With PET-OMat-S (machine-learned potential), we obtain for Li1 Lu4 S8 Sc1 [F4̄3m] a lowest optical phonon at the zone centre (negative if imaginary) of 48.18 cm⁻¹.
With DFT-PBE, we obtain for Cd1 Mg1 O6 Sn2 [R3] (at 4 GPa) a lowest optical phonon at the zone centre (negative if imaginary) of 115.8 cm⁻¹, a mean electronic relative permittivity of 4.348 and a long-wavelength refractive index (mean over directions) of 2.085.
With EAM (force field), we obtain for Fe5 Pt1 [Cmmm] a lowest optical phonon at the zone centre (negative if imaginary) of 92.45 cm⁻¹.
Calculations on delafossite copper indium oxide [R3̄m] (+2.25% biaxial strain in the (0001) plane) with PW91 yield a lowest optical phonon at the zone centre (negative if imaginary) of 116.1 cm⁻¹.
With PET-OMat-S (machine-learned potential), we obtain for Ge1 Sn1 [P6₃mc] (+1.6% uniaxial strain along [11-20]) a lowest optical phonon at the zone centre (negative if imaginary) of 32.82 cm⁻¹.
With PBEsol+U, we obtain for a sheet of MnBr2 a lowest optical phonon at the zone centre (negative if imaginary) of 89.79 cm⁻¹.
With DFT-PBE, we obtain for Mg3ZnO4 [Cmmm] a lowest optical phonon at the zone centre (negative if imaginary) of 142.8 cm⁻¹ and a mean electronic relative permittivity of 3.682.
Calculations on Hf1 Nb3 Si4 [Pmm2] with PET-OMAD-S (machine-learned potential) yield a lowest optical phonon at the zone centre (negative if imaginary) of 59.96 cm⁻¹.
Calculations on Ga7Sb4As3 [R3m] with PET-OMAD-S (machine-learned potential) yield a lowest optical phonon at the zone centre (negative if imaginary) of 27.72 cm⁻¹.
Calculations on Al1 Cu2 In1 S4 [P3̄m1] with SevenNet-l3i5 (machine-learned potential) yield a lowest optical phonon at the zone centre (negative if imaginary) of 17.51 cm⁻¹.
With PET-OMAD-S+D3(BJ) (machine-learned potential), we obtain for C6 Hf1 Si5 [P3m1] a lowest optical phonon at the zone centre (negative if imaginary) of -87.92 cm⁻¹.
With GFN1-xTB (tight binding), we obtain for Bi₂Te₃ (bismuth telluride) [R3̄m] (+1.2% biaxial strain in the (0001) plane) a lowest optical phonon at the zone centre (negative if imaginary) of 46.56 cm⁻¹.